DFT results

crystal & case & theory & remark & initial-state In 1s binding-energy shift (relative to its element's mean in the defect-free film) [eV] & initial-state In 1s binding-energy shift (relative to the same atom without the defect) [eV] \\
\hline
InGaZnO4 in the amorphous phase & In atom (bonded to 5 O; to 6 O without the defect; 2.72 Å from the defect) at interstitial H (charge +1; as a hydroxyl; nearest metals Ga at 2.4 Å, Zn at 2.5 Å, In at 2.7 Å, Ga at 2.8 Å and In at 3.1 Å) & r2SCAN meta-GGA & not checked against measurements; a learned potential made the glass; without the cell's charged background, about 0.2 eV higher per unit of positive charge; with the core hole its sign may differ & 0.33 & 0.17 \\
a-InGaO (In:Ga = 2:1) & In atom (with a share of the trapped electrons; neighbours O at 2.10, 2.14, 2.16 and 2.32 Å; nearest metal In at 2.79 Å; 2.38 Å from the defect) at interstitial H (charge -1; as a hydroxyl; nearest metals Ga at 2.4 Å, In at 2.4 Å, Ga at 2.4 Å, In at 2.7 Å and Ga at 2.7 Å) & r2SCAN meta-GGA & not checked against measurements; a learned potential made the glass; the structure isn't a minimum in HSE06; metals trap two of the electrons, and in HSE06 such forms are almost never as stable as charge +1; without the cell's charged background, about 0.2 eV higher per unit of positive charge; with the core hole its sign may differ & 0.38 & 0.09 \\
amorphous indium gallium zinc oxide with an atomic ratio of In:Ga:Zn = 2:1:1 & In atom (bonded to 6 O; to 5 O without the defect; 2.76 Å from the defect) at interstitial H (charge -1; as a hydroxyl; nearest metals In at 2.8 Å, In at 2.8 Å, In at 2.9 Å, In at 3.0 Å and In at 3.1 Å) & r2SCAN meta-GGA & not checked against measurements; a learned potential made the glass; it may ionize in a larger cell; metals trap two of the electrons, and in HSE06 such forms are almost never as stable as charge +1; includes a lasting rearrangement of the glass; without the cell's charged background, about 0.2 eV higher per unit of positive charge; with the core hole its sign may differ & 0.47 & -0.29 \\
amorphous indium gallium zinc oxide with an atomic ratio of In:Ga:Zn = 4:1:1 & In atom (bonded to 5 O and 1 H; to 6 O without the defect; 2.07 Å from the defect) at an O vacancy holding one H (charge -1; as H on metal; the missing O was bonded to 3 In and 1 Zn; nearest metals Zn at 1.6 Å, In at 2.1 Å, In at 2.2 Å, In at 3.6 Å and In at 3.7 Å) & r2SCAN meta-GGA & not checked against measurements; a learned potential made the glass; it may ionize in a larger cell; metals trap two of the electrons, and in HSE06 such forms are almost never as stable as charge +1; includes a lasting rearrangement of the glass; without the cell's charged background, about 0.2 eV higher per unit of positive charge; with the core hole its sign may differ & -0.35 & 0.45 \\